{"compound": "Ga2B4O9", "space_group": "C2/m", "method": "r2SCAN, of the electrons alone, at long wavelengths", "refractive index": 1.644, "birefringence": 0.125}
{"compound": "thallium nickel sulfide (TlNi2S3)", "space_group": "P-3m1", "method": "r2SCAN, of the electrons alone, at long wavelengths", "refractive index": 4.440, "birefringence": 0.301}
{"compound": "Li3Sc(BO3)2", "space_group": "C2", "method": "PBEsol, of the electrons alone, at long wavelengths", "refractive index": 1.792, "birefringence": 0.082}
{"compound": "NaAsS2", "space_group": "C2/c", "method": "PBEsol, of the electrons alone, at long wavelengths", "refractive index": 2.764, "birefringence": 0.980}
{"compound": "nickel phosphide (NiP8)", "space_group": "P1", "method": "r2SCAN, of the electrons alone, at long wavelengths", "refractive index": 4.374, "birefringence": 0.768}
{"compound": "cesium magnesium tantalum oxide (CsMgTaO4)", "space_group": "Pna2_1", "method": "r2SCAN, of the electrons alone, at long wavelengths", "refractive index": 1.617, "birefringence": 0.011}
{"compound": "rutile (TiO2)", "method": "r2SCAN, of the electrons alone, at long wavelengths", "refractive index": 2.645, "birefringence": 0.230, "experiment": "refractive index = 2.9 (rutile, larger of the two principal indices), size of the birefringence = 0.279 (rutile, single crystal, at 650 nm)"}
{"compound": "Ca13Mg8Te7O42", "space_group": "R3", "method": "r2SCAN, of the electrons alone, at long wavelengths", "refractive index": 1.852, "birefringence": 0.022}
{"compound": "rubidium cadmium scandium telluride (RbCdScTe3)", "space_group": "Cmcm", "method": "PBEsol, of the electrons alone, at long wavelengths", "refractive index": 2.912, "birefringence": 0.761}
{"compound": "LaPS", "space_group": "Pnma", "method": "r2SCAN, of the electrons alone, at long wavelengths", "refractive index": 3.041, "birefringence": 0.219}
{"compound": "PbZrS3", "space_group": "Pnma", "method": "PBEsol, of the electrons alone, at long wavelengths", "refractive index": 3.182, "birefringence": 0.295}
{"compound": "potassium lithium hafnium telluride (K2Li2HfTe4)", "space_group": "C2/m", "method": "r2SCAN, of the electrons alone", "refractive index": 2.603, "birefringence": 0.636}
{"compound": "Na3VO4", "space_group": "P-43m", "method": "r2SCAN, of the electrons alone, at long wavelengths", "refractive index": 1.602, "birefringence": 0.000}
{"compound": "sodium vanadium molybdenum oxide (NaVMoO6)", "space_group": "P3", "method": "r2SCAN, of the electrons alone, at long wavelengths", "refractive index": 2.082, "birefringence": 0.641}
{"compound": "thallium calcium bromide (TlCaBr3)", "space_group": "Cmcm", "method": "r2SCAN, of the electrons alone, at long wavelengths", "refractive index": 1.919, "birefringence": 0.006}
{"compound": "LuAuTe2", "space_group": "P-421m", "method": "r2SCAN, of the electrons alone", "refractive index": 3.574, "birefringence": 0.362}